Simulation summary

Q: What does DD-r2SCAN give for a phosphorus dopant on a silicon site in sinoite (Si2N2O) (ground-state configuration in each charge state) (remark: not checked against measurements)?
A: The ΔV_rel (q = +1, EF = EV) is -8.0 Å³, the V_rel (q = +1, EF = CBM) is 2.2 Å³, the slope of defect formation energy vs. (001) biaxial tensile strain, charge state +1, Fermi level at VBM is 130 meV/% and the formation energy change per unit tensile strain under [100] uniaxial stress, q = +1, EF at the valence band maximum is 64 meV/%.

Task: estimate the r²SCAN result for interstitial phosphorus in zinc-blende GaP (F-43m) (ground-state configuration in each charge state) (remark: not checked against measurements).
Answer: ΔV_rel (q = -1, EF = EV) 22.8 Å³, V_rel (q = -1, EF = CBM) 25.8 Å³, minimum dE_f/dε over defect orientations for biaxial tensile strain in the (001) plane, q = -1, EF at the VBM -225 meV/%, upper bound over defect orientations of the formation energy change per unit tensile biaxial strain in the (001) plane, charge -1, Fermi level at VBM -38 meV/%, minimum ∂E_form/∂ε over orientations, uniaxial tension along [110] with lateral relaxation, charge state -1, Fermi level at Ev -110 meV/% and upper limit over orientations of the formation energy vs. tensile strain slope, uniaxial stress along [110], charge -1, Fermi energy at the valence band edge -18 meV/%

Task: estimate the DD-r2SCAN result for an oxygen dopant on a nitrogen site in beta-Si3N4 (ground-state configuration in each charge state) (remark: not checked against measurements).
Answer: ΔV_rel (q = +1, EF = EV) -1.3 Å³, V_rel (q = +1, EF = CBM) 1.0 Å³, slope of defect formation energy vs. (001) biaxial tensile strain, charge state +1, Fermi level at VBM 34 meV/% and formation energy change per unit tensile strain under [100] uniaxial stress, q = +1, EF at the valence band maximum 10 meV/%

Q: What does r²SCAN give for a tungsten dopant on an aluminum site in Mo3Al (Pm-3n)?
A: The ΔV_rel, 216-site supercell is 4.2 Å³, the d_min(defect–Mo) is 2.78 Å and the Q_Bader(W), defect atom is -0.22 e.

Q: What does HSE give for a carbon dopant on an aluminum site in alpha-Al2O3 (ground-state configuration in each charge state) (remark: not checked against measurements)?
A: The defect relaxation volume for q = 0 is -0.1 Å³.

Task: estimate the GGA-PBEsol result for a vacancy paired with substitutional vanadium in α-Al (in the most stable geometry along its diffusion pathway) (remark: this method missed its lab check).
Answer: Ω_rel -12.2 Å³

Task: estimate the r²SCAN result for a tungsten dopant on a silicon site in MoSi2 (I4/mmm).
Answer: ΔV_rel, 225-site supercell 7.5 Å³, d_min(defect–Mo) 2.62 Å and Q_Bader(W), defect atom 0.39 e

Task: estimate the HSE result for a carbon–carbon defect pair (C_O–C_O) in polar orthorhombic HfO2 (Pca2_1) (ground-state configuration in each charge state) (remark: not checked against measurements).
Answer: ΔV_rel (q = +2, EF = EV) 8.9 Å³, V_rel (q = +2, EF = CBM) 11.7 Å³, slope of defect formation energy vs. (001) biaxial tensile strain, charge state +2, Fermi level at VBM -326 meV/% and formation energy change per unit tensile strain under [100] uniaxial stress, q = +2, EF at the valence band maximum -136 meV/%

Task: estimate the RPBE result for substitutional zirconium in alpha-Ti (P6_3/mmc) (remark: the same calculation in PBEsol missed its lab check).
Answer: Ω_rel 6.2 Å³, rate of change of formation energy with (001) in-plane biaxial tensile strain -52 meV/% and formation energy change per unit tensile strain under [100] uniaxial stress -16 meV/%

Task: estimate the r²SCAN result for a nickel antisite on the silicon site in NiSi (Pnma).
Answer: ΔV_rel, 192-site supercell -1.9 Å³, d_min(defect–Si) 2.38 Å, Δr(Ni), displacement of the defect atom from the site centre 0.14 Å and Q_Bader(Ni), defect atom -0.09 e

Task: estimate the HSE result for interstitial phosphorus in zinc-blende InP (ground-state configuration in each charge state).
Answer: ΔV_rel (q = -1, EF = EV) 23.0 Å³, V_rel (q = -1, EF = CBM) 8.8 Å³, minimum dE_f/dε over defect orientations for biaxial tensile strain in the (001) plane, q = -1, EF at the VBM -161 meV/%, upper bound over defect orientations of the formation energy change per unit tensile biaxial strain in the (001) plane, charge -1, Fermi level at VBM -22 meV/%, minimum ∂E_form/∂ε over orientations, uniaxial tension along [110] with lateral relaxation, charge state -1, Fermi level at Ev -80 meV/% and upper limit over orientations of the formation energy vs. tensile strain slope, uniaxial stress along [110], charge -1, Fermi energy at the valence band edge -11 meV/%

Task: estimate the r²SCAN result for a vacancy–vacancy defect pair (V_B–V_As) in cubic BAs (ground-state configuration in each charge state) (remark: not checked against measurements).
Answer: ΔV_rel (q = +1, EF = EV) 1.0 Å³, V_rel (q = +1, EF = CBM) -0.2 Å³, slope of defect formation energy vs. (001) biaxial tensile strain, charge state +1, Fermi level at VBM -13 meV/%, minimum ∂E_form/∂ε over orientations, uniaxial tension along [110] with lateral relaxation, charge state +1, Fermi level at Ev -19 meV/% and upper limit over orientations of the formation energy vs. tensile strain slope, uniaxial stress along [110], charge +1, Fermi energy at the valence band edge 6 meV/%

Q: What does r²SCAN give for Hf on Si's site in CoSi2 (Fm-3m)?
A: The ΔV_rel, 192-site supercell is 12.0 Å³, the d_min(defect–Co) is 2.41 Å and the Q_Bader(Hf), defect atom is 1.57 e.

Task: estimate the r²SCAN result for interstitial N in Ta (Im-3m) (in the lowest form on its migration path) (remark: the same calculation in PBEsol missed its lab check).
Answer: Ω_rel 6.4 Å³

Q: What does r²SCAN give for a vacancy–aluminum defect pair (V_O–Al_Hf) in ordered Hf0.5Zr0.5O2 (Pc) (ordered alloy, lowest-energy configuration for each charge state) (remark: not checked against measurements)?
A: The defect relaxation volume for q = 0 is -7.1 Å³.

Task: estimate the r²SCAN result for carbon trapped by the nitrogen vacancy in Ti2N (P4_2/mnm) (C in 6-fold Ti coordination) (remark: rough, from a coarse k-mesh).
Answer: Ω_rel 2.3 Å³

Task: estimate the DD-r2SCAN result for a hafnium dopant on an yttrium site in cubic Y2O3 (ground-state configuration in each charge state) (remark: not checked against measurements).
Answer: ΔV_rel (q = -1, EF = EV) -0.9 Å³, V_rel (q = -1, EF = CBM) -5.6 Å³, minimum dE_f/dε over defect orientations for biaxial tensile strain in the (001) plane, q = -1, EF at the VBM 1 meV/%, upper bound over defect orientations of the formation energy change per unit tensile biaxial strain in the (001) plane, charge -1, Fermi level at VBM 14 meV/%, minimum ∂E_form/∂ε over orientations, uniaxial tension along [110] with lateral relaxation, charge state -1, Fermi level at Ev -33 meV/% and upper limit over orientations of the formation energy vs. tensile strain slope, uniaxial stress along [110], charge -1, Fermi energy at the valence band edge 44 meV/%

Q: What does HSE give for a manganese dopant on a silicon site in 4H-SiC (ground-state configuration in each charge state) (remark: not checked against measurements)?
A: The ΔV_rel (q = -1, EF = EV) is 5.2 Å³, the V_rel (q = -1, EF = CBM) is 4.9 Å³, the slope of defect formation energy vs. (001) biaxial tensile strain, charge state -1, Fermi level at VBM is -178 meV/% and the formation energy change per unit tensile strain under [100] uniaxial stress, q = -1, EF at the valence band maximum is -70 meV/%.

Q: What does r²SCAN give for substitutional aluminum in Si-I (ground-state configuration in each charge state)?
A: The ΔV_rel (q = -1, EF = EV) is 5.4 Å³, the V_rel (q = -1, EF = CBM) is 8.2 Å³, the slope of defect formation energy vs. (001) biaxial tensile strain, charge state -1, Fermi level at VBM is -41 meV/% and the formation energy change per unit tensile strain under [110] uniaxial stress, q = -1, EF at the valence band maximum is -19 meV/%.

Q: What does r²SCAN give for a chromium dopant on an aluminum site in RuAl (Pm-3m) (remark: it's magnetic in only some functionals; its electronic state is unsure)?
A: The ΔV_rel, 216-site supercell is -1.8 Å³, the d_min(defect–Ru) is 2.58 Å, the Q_Bader(Cr), defect atom is 0.87 e and the Cr defect site moment along the supercell's total magnetic moment is 0.00 Bohr magnetons.

Q: What does HSE give for a phosphorus interstitial defect in tetragonal GeO2 (in the most stable geometry along its diffusion pathway) (remark: not checked against measurements)?
A: The ΔV_rel (q = +3, EF = EV) is 21.5 Å³ and the V_rel (q = +3, EF = CBM) is 46.9 Å³.

Task: estimate the r²SCAN result for oxygen trapped by the molybdenum vacancy in Mo3Si (Pm-3n) (O coordination: 1 Si + 2 Mo) (remark: rough, from a coarse k-mesh).
Answer: Ω_rel -1.9 Å³

Task: estimate the DD-r2SCAN result for a nickel dopant on an indium site in bixbyite In2O3 (Ia-3) (ground-state configuration in each charge state) (remark: not checked against measurements).
Answer: ΔV_rel (q = +1, EF = EV) -12.5 Å³, V_rel (q = +1, EF = CBM) -6.8 Å³, slope of defect formation energy vs. (001) biaxial tensile strain, charge state +1, Fermi level at VBM 144 meV/%, minimum ∂E_form/∂ε over orientations, uniaxial tension along [110] with lateral relaxation, charge state +1, Fermi level at Ev 32 meV/% and upper limit over orientations of the formation energy vs. tensile strain slope, uniaxial stress along [110], charge +1, Fermi energy at the valence band edge 68 meV/%

Q: What does r²SCAN give for an oxygen dopant on a carbon site in rock-salt TiC (Fm-3m) (remark: not checked against measurements)?
A: The Ω_rel is -0.8 Å³, the rate of change of formation energy with (001) in-plane biaxial tensile strain is 20 meV/% and the formation energy change per unit tensile strain under [100] uniaxial stress is 8 meV/%.

Task: estimate the DD-r2SCAN result for a mercury dopant on a silicon site in alpha-quartz SiO2 (ground-state configuration in each charge state) (remark: not checked against measurements).
Answer: ΔV_rel (q = -2, EF = EV) 24.1 Å³, V_rel (q = -2, EF = CBM) -17.3 Å³, slope of defect formation energy vs. (001) biaxial tensile strain, charge state -2, Fermi level at VBM -115 meV/%, minimum ∂E_form/∂ε over orientations, uniaxial tension along [100] with lateral relaxation, charge state -2, Fermi level at Ev -78 meV/% and upper limit over orientations of the formation energy vs. tensile strain slope, uniaxial stress along [100], charge -2, Fermi energy at the valence band edge 1 meV/%

Q: What does r²SCAN give for V_Ni migration in NiAl (Pm-3m) (self-diffusion)?
A: The ground-state relaxation volume is -2.9 Å³ and the relaxation volume at the saddle point is 3.3 Å³.

Task: estimate the DD-r2SCAN result for Zn on La's site next to a vacancy of La in hexagonal La2O3 (P-3m1) (in the lowest form on its migration path) (remark: the pair may not be bound; a rival form or path lies close; not checked against measurements).
Answer: ΔV_rel (q = -4, EF = EV) 3.0 Å³ and V_rel (q = -4, EF = CBM) 1.1 Å³

Q: What does r²SCAN give for a hydrogen interstitial defect in Ti2AlC (P6_3/mmc) (lowest-energy site, H coordinated by 1 Al and 3 Ti) (remark: rough, from a coarse k-mesh)?
A: The Ω_rel is -0.2 Å³.

Task: estimate the r²SCAN result for Mo on Ga's site in wurtzite GaN (P63mc) (in its lowest form at each charge) (remark: not checked against measurements).
Answer: ΔV_rel (q = +3, EF = EV) 8.6 Å³, V_rel (q = +3, EF = CBM) 25.7 Å³, slope of defect formation energy vs. (001) biaxial tensile strain, charge state +3, Fermi level at VBM -273 meV/% and formation energy change per unit tensile strain under [100] uniaxial stress, q = +3, EF at the valence band maximum -92 meV/%

Q: What does DD-r2SCAN give for a vacancy in diamond (C) (ground-state configuration in each charge state)?
A: The ΔV_rel (q = +1, EF = EV) is 0.8 Å³, the V_rel (q = +1, EF = CBM) is 1.6 Å³, the minimum dE_f/dε over defect orientations for biaxial tensile strain in the (001) plane, q = +1, EF at the VBM is -75 meV/%, the upper bound over defect orientations of the formation energy change per unit tensile biaxial strain in the (001) plane, charge +1, Fermi level at VBM is -23 meV/%, the minimum ∂E_form/∂ε over orientations, uniaxial tension along [110] with lateral relaxation, charge state +1, Fermi level at Ev is -76 meV/% and the upper limit over orientations of the formation energy vs. tensile strain slope, uniaxial stress along [110], charge +1, Fermi energy at the valence band edge is 2 meV/%.

Task: estimate the HSE result for a vacancy–copper defect pair (V_Zn–Cu_Zn) in wurtzite ZnO (P6_3mc) (in the most stable geometry along its diffusion pathway) (remark: a rival form or path lies close; not checked against measurements).
Answer: ΔV_rel (q = -2, EF = EV) 2.1 Å³ and V_rel (q = -2, EF = CBM) -3.1 Å³

Task: estimate the HSE result for Sb on Ge's site in diamond-cubic Ge (Fd-3m) (in its lowest form at each charge).
Answer: ΔV_rel (q = +1, EF = EV) 12.4 Å³, V_rel (q = +1, EF = CBM) 20.5 Å³, slope of defect formation energy vs. (001) biaxial tensile strain, charge state +1, Fermi level at VBM -73 meV/% and formation energy change per unit tensile strain under [110] uniaxial stress, q = +1, EF at the valence band maximum -36 meV/%